beta-Si3N4 in P63/m, Au on Si's site, charge 0, spin 1/2, about C1 symmetry, nucleus: N with 2 Si at 1.69 Å and 1 Au at 2.14 Å, with the most spin | HSE06 (remark: the ground state is unsure) | a$_{iso}$(¹⁴N): 44.3 MHz | nitrogen-14 anisotropic hyperfine parameter (A∥ − a)/2: 18.5 MHz | quadrupolar coupling constant C$_Q$ for nitrogen-14: 3.78 MHz | nuclear quadrupole coupling asymmetry η: 0.86 | net spin within the atom's Voronoi cell: 0.364 electrons | site-projected net spin of s character (PAW sphere): 0.020 electrons